First-principles data

Within PBEsol0+SOC, MgCd4O5 (#82) (-0.75% uniaxial strain along [001]) is found to have a lowest optical-branch frequency at the BZ center (negative for an imaginary mode) of 86.15 cm-1.

Within LDA, MnIn2 (#123) is found to have a lowest optical-branch frequency at the BZ center (negative for an imaginary mode) of 88.50 cm-1.

D022 NbGa3 (-0.8% uniaxial strain along [001]) was studied in PBEsol, where its lowest optical-branch frequency at the BZ center (negative for an imaginary mode) equals 92.72 cm-1, its e-ph resistivity at 300 K (I ∥ ab) equals 23.86 micro-ohm cm, its c-axis resistivity due to electron-phonon scattering at 300 K equals 24.12 micro-ohm cm, its e-ph coupling constant equals 0.121 and its mean free path le of conduction electrons at 300 K equals 25.81 nm.

NaCuC2 (P4/mmm) was studied in vdW-DF3-opt2, where its lowest optical-branch frequency at the BZ center (negative for an imaginary mode) equals 88.71 cm-1.

Within LC-ωPBE, ZnMoO4 (#13) (+1.5% uniaxial strain along [001]) is found to have a lowest optical-branch frequency at the BZ center (negative for an imaginary mode) of 83.46 cm-1.

Within PBEsol, Pb2CdSnSe4 (#10) is found to have a lowest optical-branch frequency at the BZ center (negative for an imaginary mode) of 33.55 cm-1.

Mo3S3Se2Te (P3m1) (-0.8% uniaxial strain along [1-100]) was studied in GFN1-xTB (tight binding) (remark: doubtful: it relaxed to a cell whose proportions differ from the given one's by over 8%), where its lowest optical-branch frequency at the BZ center (negative for an imaginary mode) equals 19.86 cm-1.

Within r2SCAN+rVV10, graphite (C) (P63/mmc) (+1% uniaxial strain along [1-100]) is found to have a lowest optical-branch frequency at the BZ center (negative for an imaginary mode) of 44.75 cm-1.

Ta2V3 (Fmmm) (at 12 GPa) was studied in r2SCAN, where its lowest optical-branch frequency at the BZ center (negative for an imaginary mode) equals 60.21 cm-1.

CsPbCO3F (#187) was studied in LDA, where its lowest optical-branch frequency at the BZ center (negative for an imaginary mode) equals 63.11 cm-1.

Ga5Al3TeSe7 (#156) (-2.25% biaxial strain in the (0001) plane, other dimensions held) was studied in r2SCAN+D3(BJ), where its lowest optical-branch frequency at the BZ center (negative for an imaginary mode) equals 13.44 cm-1.

Within r2SCAN, 2H delafossite YCuO2 (+0.8% uniaxial strain along [0001]) is found to have a lowest optical-branch frequency at the BZ center (negative for an imaginary mode) of 41.25 cm-1, a ⟨ε∞⟩ of 4.627, a long-wavelength index of refraction (isotropic average) of 2.151 and an optical birefringence (extraordinary minus ordinary) of -0.149.

Cd2Zn3Se5 (R3m) was studied in r2SCAN, where its lowest optical-branch frequency at the BZ center (negative for an imaginary mode) equals 26.37 cm-1, its lattice thermal conductivity (κxx + κyy + κzz)/3 at 300 K equals 4.899 W/(m K), its κph(300 K) perpendicular to the c axis equals 5.638 W/(m K) and its κl,avg (300 K, no isotope scattering) equals 5.040 W/(m K).

Within HSE06, CdZn4Se5 (R3m) (-0.75% biaxial strain in the (0001) plane) is found to have a lowest optical-branch frequency at the BZ center (negative for an imaginary mode) of 31.90 cm-1.

Within HSE06, Rb2BaCd2O4 (C2/m) (on the lattice of Cs2BaCd2O4) is found to have a lowest optical-branch frequency at the BZ center (negative for an imaginary mode) of 44.66 cm-1.

Within PET-OMAD-S (machine-learned potential), PbSi5 (#12) is found to have a lowest optical-branch frequency at the BZ center (negative for an imaginary mode) of 36.62 cm-1.

Hf2TiS2Se4 (#156) (-4.5% biaxial strain in the (0001) plane, other dimensions held) was studied in rVV10, where its lowest optical-branch frequency at the BZ center (negative for an imaginary mode) equals 24.03 cm-1.

MgSc2Pd3 (#123) (+2.4% uniaxial strain along [110]) was studied in PBEsol, where its lowest optical-branch frequency at the BZ center (negative for an imaginary mode) equals 79.29 cm-1.

Within r2SCAN, Ba2Zn2SiPb (#187) (+0.75% shear strain between [1-100] and [11-20]) is found to have a lowest optical-branch frequency at the BZ center (negative for an imaginary mode) of 45.68 cm-1.

Rh3AsP (#24) (+0.8% biaxial strain in the (100) plane) was studied in PET-OMat-S (machine-learned potential), where its lowest optical-branch frequency at the BZ center (negative for an imaginary mode) equals -53.06 cm-1.

Sn3Ge4C (#156) (+1% uniaxial strain along [0001]) was studied in PBEsol, where its lowest optical-branch frequency at the BZ center (negative for an imaginary mode) equals 33.33 cm-1.

In3GaAl2Sb6 (Pmm2) was studied in PBEsol, where its lowest optical-branch frequency at the BZ center (negative for an imaginary mode) equals 35.04 cm-1.

CoCu2In2 (P3m1) (at 4 GPa) was studied in PBEsol, where its lowest optical-branch frequency at the BZ center (negative for an imaginary mode) equals 103.7 cm-1.

ScPdAg (Cmcm) (+3% shear strain between [010] and [100]) was studied in r2SCAN, where its lowest optical-branch frequency at the BZ center (negative for an imaginary mode) equals 58.90 cm-1.

EuMn2Sb2 (P3m1) was studied in MACE-MPA-0 (machine-learned potential), where its lowest optical-branch frequency at the BZ center (negative for an imaginary mode) equals 51.42 cm-1.

Within PET-OMat-S (machine-learned potential), CuInO2 (#166) (on the lattice of CuTlO2) is found to have a lowest optical-branch frequency at the BZ center (negative for an imaginary mode) of 118.0 cm-1.

Within Stillinger-Weber (force field), Hg8S3Se5 (#160) is found to have a lowest optical-branch frequency at the BZ center (negative for an imaginary mode) of 17.67 cm-1.

Sc2SeP (#166) was studied in r2SCAN, where its lowest optical-branch frequency at the BZ center (negative for an imaginary mode) equals 169.5 cm-1.

NaAgYInI6 (R3) (-1% biaxial strain in the (0001) plane) was studied in PET-MAD-S 1.6 (machine-learned potential), where its lowest optical-branch frequency at the BZ center (negative for an imaginary mode) equals 29.65 cm-1.

Within PET-OMat-S+D3(BJ) (machine-learned potential), SrMg5Sb4 (#164) is found to have a lowest optical-branch frequency at the BZ center (negative for an imaginary mode) of 47.43 cm-1, a lattice thermal conductivity (κxx + κyy + κzz)/3 at 300 K of 1.772 W/(m K), a κph(300 K) perpendicular to the c axis of 1.680 W/(m K), a κL along the c axis at 300 K of 1.958 W/(m K) and a κl,avg (300 K, no isotope scattering) of 1.786 W/(m K).

Within HSE06, SnIn2GeN4 (I-42m) is found to have a lowest optical-branch frequency at the BZ center (negative for an imaginary mode) of 58.85 cm-1.

ScGe (#63) was studied in r2SCAN, where its lowest optical-branch frequency at the BZ center (negative for an imaginary mode) equals 115.5 cm-1.